Within PBEsol ΔSCF on r2SCAN+rVV10 geometries, a surface Co atom (bonded to 9 Co, and to O of the adsorbate; level with the adsorbate-free surface's top heavy atom; one of 3 alike) beside reacted SOCl2 (split into S (on Co), O (on Co) and 2 × Cl (on Co)) on adsorbate-free Co(0001) (adsorption density 1.19 nm⁻²) (remark: other products may be lower; about the mean of a spin-split line) is found to have a cobalt 2p3/2 core-electron binding energy shift (ΔCEBE) from the same level in the substrate of 0.00 eV.
A surface Co atom (bonded to 7 Si, and to Al of the adsorbate; 0.5 Å below the adsorbate-free surface's top heavy atom) beside reacted AlMeCl2 (split into AlCl2 (on Co) and CH3 (on Si)) on Si-terminated bare CoSi2(111) surface (outermost trilayer Si-Co-Si) (adsorption density 0.91 nm⁻²) was studied in PBEsol ΔSCF on r2SCAN+rVV10 geometries (remark: its lab check passed, but had no case like this; other products may be lower), where its cobalt 2p3/2 core-electron binding energy shift (ΔCEBE) from the same level in the substrate equals -0.06 eV.
A Co atom (bonded to H, 5 C and Co) of intact adsorbed dicobalt hexacarbonyl tert-butylacetylene on (2×2)-O_fcc/Ir(111) at θ_O = 0.25 (adsorption density 0.98 nm⁻²) was studied in r2SCAN ΔSCF on r2SCAN+rVV10 geometries (remark: not checked against measurements; at best metastable, as a reacted form is lower; less sure for a transition metal in a compound), where its core-level Co 2p3/2 binding-energy shift (relative to Co bonded to 5 C and Co in gaseous CCTBA, after adding the adsorbate-free surface's work function) equals -1.32 eV and its initial-state part of the Co 2p3/2 shift (relative to Co bonded to 5 C and Co in gaseous CCTBA, after adding the adsorbate-free surface's work function) equals 0.87 eV.
A Co atom (in C2CoNO3; bonded to N and 2 C, and to O of the surface) of the adsorbed product of the step Co(CO)3(NO) → Co(CO)2(NO)* + CO on silanol-terminated SiO2 (α-cristobalite, (101) face) with 4.9 single ≡Si–OH sites per nm² (adsorption density 0.61 nm⁻²) was studied in HSE06 ΔSCF on r2SCAN+rVV10 geometries (remark: not checked against measurements; the product may have lower forms; less sure for a transition metal in a compound), where its Co 2p3/2 BE relative to that of Co coordinated to N and 3 C in Co(CO)3(NO) vapor equals -1.31 eV.
Within r2SCAN ΔSCF on r2SCAN+rVV10 geometries, a Co atom (in C12H10Co2O6; bonded to 6 C and Co) of reacted dicobalt hexacarbonyl tert-butylacetylene (rearranged) on O-covered Mo(110) (0.50 ML, threefold sites, 2×1) (adsorption density 0.55 nm⁻²) (remark: not checked against measurements; other products may be lower; less sure for a transition metal in a compound) is found to have a core-level Co 2p3/2 binding-energy shift (relative to Co bonded to 5 C and Co in gaseous CCTBA, after adding the adsorbate-free surface's work function) of -1.26 eV, an initial-state part of the Co 2p3/2 shift (relative to Co bonded to 5 C and Co in gaseous CCTBA, after adding the adsorbate-free surface's work function) of 0.68 eV and a final-state (screening) part of the Co 2p3/2 shift (relative to Co bonded to 5 C and Co in gaseous CCTBA, after adding the adsorbate-free surface's work function) of -1.94 eV.